Calculated properties

formula  symmetry  theory  mean Bader basin volume (Ba) [Å³]  mean Bader basin volume (Au) [Å³]  mean Bader basin volume (N) [Å³]
Ba12Au6N  R-3  r²SCAN  36.9  52.6  22.3